| formula | case | method | remark | stable charge across the gap of In0.5Ga0.5As [e] |
|---|---|---|---|---|
| an O vacancy with added S near the interface of Al2O3 on As-terminated In0.5Ga0.5As(001) | 1.0 Å into the amorphous Al2O3 from interface 1, the upper As-terminated (001) face of In0.5Ga0.5As against Al2O3 | HISS | one site in one model; shallow levels aren't counted | 0.00 |